Computed values

Crystal; Symmetry; Case; Functional; Remark; ¹¹⁵In HFC tensor principal value closest to zero [MHz]; Intermediate-magnitude principal value of the ¹¹⁵In hyperfine tensor [MHz]; A(¹¹⁵In) principal value (largest in magnitude) [MHz]
bixbyite In2O3; Ia-3; F interstitial defect next to a Mo substitutional on In, charge +1, spin 1/2, on the In site with 6 O at a mean 2.19 Å, about C1 symmetry, nucleus: In with 6 O at 2.16 to 2.25 Å, 3.42 Å from the atom with the most spin; HSE06; the isotropic part lacks core polarization; 141; 141; 148